Computed values

compound; space group; system; functional; remark; result
HCOO adsorbed on Ir(111) already carrying 7.8 Cl adatoms per square nanometre; -; slab area 1.03 × 10⁻¹⁴ cm² per cell; RPBE//rev-vdW-DF2; "the same calculation in rev-vdW-DF2 missed its lab check on clean surfaces; the search may have missed a lower arrangement of the layer"; "formation energy (against H2O(g), CH4(g) and H2(g)) 3.30 eV; change in adsorption energy from the clean surface (positive if weaker) 1.27 eV"
adsorbed H atom on the Si-terminated CoSi2(111) surface precovered with 1.8 PF3/nm²; -; slab area 1.12 × 10⁻¹⁴ cm² per cell; RPBE//rev-vdW-DF2; the same calculation in rev-vdW-DF2 missed its lab check on clean surfaces; "formation energy (against H2(g)) -0.18 eV; change in adsorption energy from the clean surface (positive if weaker) 0.09 eV"
protolytic elimination of HF from RhF5I + HI to form RhF4I2 in the gas phase; -; -; PW6B95-D3(BJ)//ωB97X-D3(BJ); "the same calculation in ωB97M-V missed its lab check on transition metals' reaction enthalpies; spin-contaminated; a ground state's spin is unsure; a species has a lower, rearranged form"; reaction enthalpy at 298 K -162.9 kJ/mol
amorphous GeS2; -; one Xe atom, at one cell's lowest site, centred 3.34 Å from the nearest atom of the undisturbed glass, closest contact Xe to S 3.51 Å; rev-vdW-DF2 on r2SCAN+rVV10 geometries; "not checked against measurements; a learned potential made the glass"; solution energy (from the free gas, negative if bound) -0.15 eV
iPrOH adsorbed on GaN(0001), with NH2 on three in four of the top Ga atoms and NH3 on the rest; -; adsorbed without dissociation, 0.95/nm²; r2SCAN+rVV10; the slab has an unscreened polarization field; "shortest hydrogen bond (O-H···N, from the adsorbate's H to the acceptor) 1.82 Å; largest change in O-H bond length on adsorption 0.028 Å"
BN; F-43m; N on B's site, charge -1, spin 1/2, about Cs symmetry, nucleus: N with 2 N at 1.43 Å, part of the defect, 1.9 Å from the atom with the most spin; hybrid DFT (HSE06); -; "isotropic ¹⁴N hyperfine coupling a 294 MHz; axial ¹⁴N hyperfine coupling b (A∥ = a + 2b) 18.6 MHz; quadrupole coupling eQVzz/h of ¹⁴N -8.73 MHz; field-gradient asymmetry η 0.51; net spin on the atom (in its Voronoi cell) 0.405 electrons; net s spin on the atom (in its PAW sphere) 0.093 electrons"
hexagonal vanadium aluminum carbide (V2AlC); P63/mmc, #194; point defect Cl_i, most stable position, Cl coordination: 3 Al + 2 V, Cl precursor: HCl, by-product: H2; DFT (r2SCAN); not checked against measurements; "solution energy (without zero-point energy) 4.20 eV; solution energy (with zero-point energy) 4.22 eV"
surface reaction CHC_ads → CH_ads + C_ads at the Al-terminated (10-11) surface of Ni2Al3; -; -; optB88-vdW//rev-vdW-DF2; not checked against measurements; reaction energy (each species adsorbed separately) -1.58 eV
hafnon (HfSiO4); -; Si_Hf–La_Hf pair, charge -2, spin 1/2, about C1 symmetry, nucleus: O with 1 Si at 1.59 Å and 1 Hf at 2.09 Å, 2.66 Å from the atom with the most spin; DD-PBE0 on HSE06 geometries; -; "isotropic ¹⁷O hyperfine coupling a -81.0 MHz; axial ¹⁷O hyperfine coupling b (A∥ = a + 2b) -6.19 MHz; quadrupole coupling eQVzz/h of ¹⁷O -2.65 MHz; net spin on the atom (in its Voronoi cell) 0.061 electrons"
H-terminated Si(100)-(2×1) (one H per dimer atom); -; intact adsorbed MoOCl4, surface coverage 0.85 nm⁻²; r2SCAN on r2SCAN+rVV10 geometries; "partly dissociated, with a bond stretched by over 18%; at best metastable, as a reacted form is lower; a bond of the surface opens"; shift of the vacuum level by the adsorbate (relative to the adsorbate-free surface) 1.04 eV
amorphous Ga2O3; -; "O vacancy holding one H (charge 0; as H on metal; the missing O was bonded to 3 Ga; nearest metals Ga at 1.8 Å, Ga at 2.3 Å, Ga at 2.8 Å, Ga at 3.1 Å and Ga at 3.6 Å)"; hybrid DFT (HSE06); "not checked against measurements; a learned potential made the glass"; energy relative to the mean of the two neighbouring charge states (positive if this form is never stable) 1.05 eV
unmodified aluminum (111); -; ordered monolayer of the amine C10H6F17N (R-NH2 → RNH2*, R = 1H,1H,2H,2H-perfluorodecyl), 3.63 × 10¹⁴ molecules/cm², 1 per cell; rev-vdW-DF2; this kind of calculation missed its lab check; monolayer thickness (from the uncoated surface's top atom to the molecules', not counting H) 14.4 Å
hexagonal titanium silicide (Ti5Si3); P63/mcm, #193; vacancy-mediated Si self-diffusion jump, hop length 3.97 Å, hop vector (0.39, 0.61, 0) in units of the lattice vectors a, b, c; PBEsol + a wind-force scattering model; "the same calculation in r2SCAN missed its lab check; may be far off, as the crystal has few carriers; not relaxed in its magnetic state; another atom leaves its site on the way; its sign is often wrong in transition metals"; electron-wind coefficient K, the wind's effective charge times the resistivity (negative if pushed along the electron flow) (current along the jump) 282 μΩ cm
hydroxylated m-ZrO2(-111) at a bridging OH coverage of 4.5 nm⁻²; -; "N atom (in C12H29N3Ta; bonded to 2 C and Ta; N-C 1.47 to 1.48 Å, N-Ta 2.03 Å) of the adsorbed product of the step O-H* + Ta(NtBu)(NEt2)3 → O-Ta(NtBu)(NEt2)2* + HNEt2, surface coverage 0.75 nm⁻²"; HSE06 ΔSCF on r2SCAN+rVV10 geometries; "not checked against measurements; the product may have lower forms"; core-level N 1s binding-energy shift (relative to N bonded to 2 C and Ta in gaseous Ta(NtBu)(NEt2)3) -0.18 eV
a-InGaZnO (In:Ga:Zn = 10:1:1); -; "O atom (bonded to 2 In and 1 Ga; 2.70 Å from the defect) at interstitial H (charge -1; as a hydroxyl; nearest metals In at 2.5 Å, In at 2.6 Å, In at 2.7 Å, In at 2.7 Å and In at 3.0 Å)"; LAK on r2SCAN geometries; "such values missed their lab check; a learned potential made the glass; it may ionize in a larger cell; metals trap two of the electrons, and in HSE06 such forms are almost never as stable as charge +1; includes a lasting rearrangement of the glass"; quadrupole coupling C_Q of ¹⁷O -3.13 MHz
the gas-phase ligand exchange GeCl4 + GeH4 → GeHCl3 + GeH3Cl; -; -; ωB97M-V//ωB97X-D3(BJ); not checked against measurements; "reaction enthalpy at 298 K -6.6 kJ/mol; Gibbs energy of reaction at 100 °C and 1 bar -17.2 kJ/mol; Gibbs energy of reaction at 200 °C and 1 bar -20.1 kJ/mol; Gibbs energy of reaction at 300 °C and 1 bar -23.0 kJ/mol; Gibbs energy of reaction at 400 °C and 1 bar -25.9 kJ/mol"